PBEsol+DMFT gives gamma-MnS (P = 1 GPa) (remark: not the ground state) a largest lasting moment of a d shell in the paramagnet of 4.428 μB and a largest instantaneous moment of a d shell of 4.480 μB.
PBEsol+DMFT predicts that RbCoSe<sub>2</sub> (rubidium cobalt selenide) (space group #15) has a largest lasting moment of a d shell in the paramagnet of 0.601 μB, a largest instantaneous moment of a d shell of 1.638 μB and a mass enhancement of the quasiparticles of 1.602.